Crystal, Symmetry, System, Method, Remark, Electron affinity (EA) [eV]
rhombohedral As2Li4Sr(11-20) surface, "R-3m, #166", 4.4 Å slab, HSE06 hybrid DFT, -, 2.10
Na3Ca2TaO6, Fddd, "(001) surface, 4.9 Å film", r2SCAN meta-GGA, -, 0.96
monoclinic Br6Mg2V, "C2/m, #12", "isolated sheet, thickness 1 layer", r²SCAN+D3(BJ), -, 2.95
orthorhombic BeCd4Te5(1 0 0) surface, "Imm2, #44", 8.9 Å slab, DFT (PBEsol), -, 3.67
BiNY2, -, "(100)-oriented film, ~11 Å thick, indexed on the ordered crystal's axes, outermost Y replaced by Lu", HSE06 hybrid DFT, "doubtful: the k-points may have missed a band edge, or a crossing of bands", 3.26
monoclinic GeSSeSn, "P2_1/m, #11", "isolated sheet, 2-layer slab", DFT-LDA, -, 4.09
beta-nickel(II) pyrophosphate(1 1 0) surface, -, 5.0 Å slab, r2SCAN meta-GGA, not the ground state, 5.20
rhombohedral F6FrNb(11-20) surface, "R-3, #148", 8.1 Å slab, DFT (PBEsol), -, 3.81
Pb3CdSSe3, -, "neutral Se-on-S antisite in a sheet, 32-atom cell", r2SCAN meta-GGA, doubtful, 3.30
Mo4S5Se2Te, -, isolated sheet, SOGGA, doubtful, 3.80
Co2PdSe12Ta4, -, "neutral Se vacancy (site 6 of 6) in a sheet, 38-atom host supercell", r2SCAN meta-GGA, -, 5.29
monoclinic Pt2S3Se, "Cm, #8", "isolated sheet, thickness 1 layer", r²SCAN+D3(BJ)+SOC, doubtful, 4.74
BaAg2Te2, Pnma, "(010) surface, 6.9 Å film", HSE06 hybrid DFT, -, 2.89
monoclinic Bi3ScSe6(0 1 0) surface, "P2_1/m, #11", 8.0 Å slab, DFT-LDA, -, 4.68
germanium(II) oxide, -, isolated sheet, HSE06 hybrid DFT, -, 2.57
Ca2CuFeO3Se, P4/nmm, "(100) surface, 7.6 Å film", HSE06 hybrid DFT, doubtful, 3.18
orthorhombic mercuric selenide(1 0 0) surface, "Pmmn, #59", 10.8 Å slab, r2SCAN meta-GGA, -, 4.87
monoclinic Hf2Mg3N6Ti(1 0 0) surface, "C2/m, #12", 6.6 Å slab, HSEsol, -, 2.61
monoclinic Mn2Se4Ti(0 1 0) surface, "Cm, #8", 7.0 Å slab, HSE06 hybrid DFT, -, 4.36
orthorhombic Ba2SeTe(0 1 0) surface, "Pmmn, #59", 16.9 Å slab, DFT (PBEsol), -, 2.72
IrF4, Fdd2, "(100) surface, 14.0 Å film", DFT (PBEsol), -, 7.18
monoclinic Hg3Se2Te(0 1 0) surface, "Cc, #9", 13.3 Å slab, r2SCAN meta-GGA, -, 4.79
orthorhombic O5RbSr2Ta(1 0 0) surface, "Immm, #71", 8.0 Å slab, optB86b-vdW, -, 1.73
CdI2-type cobalt bromide, -, "isolated sheet, thickness 1 layer", r²SCAN+rVV10, -, 5.14